Compound  Symmetry  System  Method  Remark  E_vac − E_CBM [eV]
Ga2In3P5  I-4m2  (100)-oriented surface, 8.0 Å film  LDA  -  4.21
MoSc2O6  P4_2/mnm  (001)-oriented surface, 9.3 Å film  HISS  -  2.13
Mo2SeS3  Pm  2D sheet, 2 layers  mTASK  doubtful  4.47
BaSe2S  P-421m  (100) surface, 10.6 Å film  HSE06  -  3.55